DFT results

AlGaSb2 (#160) was studied in HSE06, where its heat of formation equals -0.27 eV atom⁻¹. Within the study of doping limits (r2SCAN+rVV10, against HSE06's band edges), Ge2SiSe6 (#122) is found to have a p-type pinning energy relative to the VBM of -0.24 eV, an n-type pinning energy below the CBM of 0.21 eV and a higher of the two doping limits, each measured into the gap from its band edge of 0.21 eV. Within r²SCAN, ZnLa3Si3 (#44) is found to have a V/N of 24.5 Å³/atom. ZnAg3F6 (#14) was studied in r2SCAN+rVV10, where its bulk modulus B_0 equals 78 GPa. Within r²SCAN, the (10-13) surface of NiCuBi2 (P-3m1) (no spin) is found to have a γ_surf of 0.70 J/m^2. Within r²SCAN, Ir2CeB (#141) is found to have a heat of formation of -0.80 eV atom⁻¹. Within HSE06, NaZr2(PO4)3 (R-3c) is found to have a computed E_g of 6.20 eV. Within the study of doping limits (r2SCAN, against HSE06's band edges), platinum(II) sulfate (#15) is found to have a p-type pinning energy relative to the VBM of -0.73 eV and an n-type pinning energy below the CBM of 1.82 eV.